PBEsol+D3(BJ) run on Ge4 N3 P5 [R3] (remark: doubtful: it includes the strain energy of another functional's geometry) finished: alloy formation enthalpy from the Pa-3 parent compounds GeN2 and GeP2 = 161.1 meV per atom
r²SCAN+SOC run on LaPtInGa2 [P4/nmm], neutral Pt vacancy, 30-atom cell finished: density of states N(E) averaged over approximately EF ± 0.4 eV = 0.403 states/eV per atom
DFT (PBEsol) run on Al1 As4 B1 Ga2 [Cm] finished: wavenumber of the lowest-lying optical phonon at the Brillouin zone centre (negative if imaginary) = 65.80 cm-1
DFT (r2SCAN) run on Pt1 S6 Sn1 Zr1 [Cm], neutral Sn vacancy, 36-atom cell, from the pure elements (remark: doubtful: it includes the strain energy of another functional's geometry) finished: defect formation enthalpy ΔHf = 3.93 eV
DFT (r2SCAN) run on Cu2HgSiS4 [Pmn21], Pd substituting for Hg, 1 in 4 finished: a-axis lattice constant = 7.590 Å, unit cell dimension b = 6.357 Å, length of lattice vector c = 6.264 Å, average nearest-neighbor distance at the 4-coordinate dopant site = 2.453 Å, relative variation of the volume per atom = -1.712 %
DFT (PBEsol) run on NiPd3Pt4Sn4 [Cm] finished: enthalpy of formation = -0.43 eV per atom
HSE12s run on Br4 Cu2 K1 Li1(001) [I222], 4.2 Å film finished: calculated band-gap energy = 4.39 eV
DFT (r2SCAN) run on Ag3 Cu1 Ga4 Pt8 [Immm] finished: enthalpy of formation = -0.39 eV per atom
hybrid DFT (HSE06) run on Al1 Ga4 Rh1 [I4/mcm] finished: calculated band-gap energy = 0.00 eV
DFT (r2SCAN) run on Ti8AlC4 [I4/m], neutral C vacancy, 26-atom cell finished: mean outward relaxation of the nearest neighbours around the defect = 0.028 Å, largest host-atom relaxation distance = 0.163 Å
hybrid DFT (HSE06) run on MgRh2Al [Fm-3m], neutral O interstitial, 32-atom cell finished: density of states N(E) averaged over approximately EF ± 0.4 eV = 0.218 states/eV per atom
DFT (PBEsol) run on As4 Pd3 Sr2 Ti1 [P-4m2] finished: enthalpy of formation = -0.87 eV per atom
MACE-MPA-0 (machine-learned potential) run on Na2 Nb2 S1 Se3 [P3m1], neutral Se vacancy (site 3 of 3), 32-atom cell, from the pure elements finished: defect formation enthalpy ΔHf = 3.46 eV
vdW-DF3-opt1 run on Ca1 Cu1 La1 Se2 Te1 [Cmcm], Mg dopant on a Cu site, 1 in 6 finished: calculated largest eigenvalue gap in the neighborhood of the Fermi level = 0.930 eV, calculated energy of the lowest unoccupied state relative to the highest occupied state = 0.000 eV
rev-vdW-DF2 run on Pt5 S5 Se3 Te2 [P3m1], neutral antisite Pt on the Se sublattice (site 2 of 3), 45-atom cell, from the pure elements (remark: doubtful: it includes the strain energy of another functional's geometry) finished: defect formation enthalpy ΔHf = 0.96 eV
MS-B86bl run on Ba3 O13 V4 [C2/c], Br dopant on an O site (site 1 of 7), 1 in 26 finished: total magnetization of the cell = 1 μB, maximum local spin moment = 0.483 μB